Simulation summary

formula; symmetry; case; experiment; method; result
hexagonal LuCuSn; P6₃mc, #186; -; -; r2SCAN; "modulus of elasticity in shear 61.2 GPa; elastic modulus (E) 149 GPa"
NaPd2Zn3; P6/mmm; -; -; r2SCAN; "modulus of elasticity in shear 38 GPa; elastic modulus (E) 99 GPa"
D022 MoNi₃; I4/mmm, #139; -; -; r2SCAN; "modulus of elasticity in shear 102 GPa; elastic modulus (E) 269 GPa"
trigonal Li₆Ga₂Pb; P3̄m1, #164; non-spin-polarized; -; r2SCAN; "modulus of elasticity in shear 28 GPa; elastic modulus (E) 66 GPa"
2H-LaBr₂; -; -; -; r2SCAN+rVV10; "modulus of elasticity in shear 11 GPa; elastic modulus (E) 29 GPa"
orthorhombic GdFe₃NiB₄; Pmn2₁, #31; -; -; r2SCAN; "modulus of elasticity in shear 79 GPa; elastic modulus (E) 206 GPa"
GdRh2Si; Cmcm; -; -; r2SCAN; "modulus of elasticity in shear 54.1 GPa; elastic modulus (E) 145 GPa"
ScNiAl; P-62m; no spin; -; r2SCAN; "modulus of elasticity in shear 40 GPa; elastic modulus (E) 108 GPa"
Li2BaEuSb2; P-3m1; -; -; r2SCAN; "modulus of elasticity in shear 26.7 GPa; elastic modulus (E) 64 GPa"
tetragonal Rb₂PaWO₆; I4/mmm, #139; -; -; r2SCAN+U; modulus of elasticity in shear 83.6 GPa
tetragonal Nb₃Si₂; P4/mbm, #127; -; -; r2SCAN; "modulus of elasticity in shear 122 GPa; elastic modulus (E) 305 GPa"
tetragonal PrOs₄B₄; P4₂/n, #86; -; -; PBE; "modulus of elasticity in shear 108 GPa; elastic modulus (E) 285 GPa"
triclinic Mg₂Ti₃N₅; P1̄, #2; -; -; r2SCAN; "modulus of elasticity in shear 184 GPa; elastic modulus (E) 437 GPa"
orthorhombic GdBiF₆; Pmc2₁, #26; -; -; r2SCAN; "modulus of elasticity in shear 44 GPa; elastic modulus (E) 118 GPa"
B2 TiNi; Pm3̄m, #221; -; "Young's modulus = 83 GPa (austenite); TiNi (phase not stated): shear modulus = 27 GPa (parent (austenite) phase)"; PBE; "modulus of elasticity in shear 30 GPa; elastic modulus (E) 85 GPa"
monoclinic LaNi₂Sn₂; P2₁/m, #11; -; -; PBE; "modulus of elasticity in shear 26 GPa; elastic modulus (E) 72 GPa"